Calculated properties

r2SCAN predicts that the (110) face of orthorhombic IrCuAl2 (Cmme) (terminated by IrCuAl2 over IrCuAl2) has a surface energy per unit area of 1.8 J/m^2.
r2SCAN+rVV10 gives the (100) face of orthorhombic lead sulphide (Pnma) (terminated by S over Pb) a surface energy per unit area of 0.5 J/m^2.
r2SCAN+U gives the (100) face of monoclinic Co(BF4)F (C2/c) (terminated by F over F and CoBF) a surface energy per unit area of 0.3 J/m^2.
r2SCAN gives the (010) face of monoclinic Sc6Se5S (C2/m) (terminated by 2 Se over 2 Sc) a surface energy per unit area of 0.8 J/m^2.